DFT results

MVS gives AgKRbP in P2_1/m, monoclinic a conduction-band effective mass of 0.42 mₑ.

PET-OMAD-S (machine-learned potential) gives CuZn3Hg2Mg2S8 in Pm, monoclinic an E_f of -0.69 eV per atom.